Calculated properties

PBE+D3(BJ) predicts that SbSeI (Pnma) (remark: doubtful) has an orientationally averaged effective hole mass (harmonic average) of 0.647 m₀.
DFT (PBEsol) gives a freestanding sheet of PtSnS4 an orientationally averaged effective hole mass (harmonic average) of 0.455 m₀.
optB88-vdW predicts that hexagonal ordered In0.5Ga0.5Se (P6_3mc, #186) has an orientationally averaged effective hole mass (harmonic average) of 0.122 m₀.
vdW-DF2 gives a sheet of 2H-WTe2 (P63/mmc) (3 layers) (remark: doubtful) an orientationally averaged effective hole mass (harmonic average) of 1.444 m₀.
LAK predicts that In4AlP5 (R3m) has an orientationally averaged effective hole mass (harmonic average) of 0.278 m₀.
PBE+D3(BJ) predicts that a freestanding sheet of 1T-HfS2 (3-layer stack) has an orientationally averaged effective hole mass (harmonic average) of 0.278 m₀.
r2SCAN+D3(BJ) gives cubic InAgKCsCl6 (F-43m, #216) (remark: doubtful) an orientationally averaged effective hole mass (harmonic average) of 0.653 m₀.
r2SCAN meta-GGA gives tetragonal ordered InP0.2As0.8 (I-4m2, #119) (remark: doubtful: the gap is so narrow that the bands may be inverted) an orientationally averaged effective hole mass (harmonic average) of 0.051 m₀.